compound, space group, functional, calculated direct band gap [eV], calculated E_gap with SO coupling [eV], calculated E_g^dir (with SOC) [eV]
Sn3As2S6, P-3, HSE06, 1.32, 0.76, 1.27